Simulation summary

Task: estimate the DFT (PBEsol) result for cubic Zn3CdSe4 in P-43m, cubic ((001) biaxial strain, ε∥ = +1.6%, ε⊥ = 0).
Answer: effective mass of electrons 0.07 m_e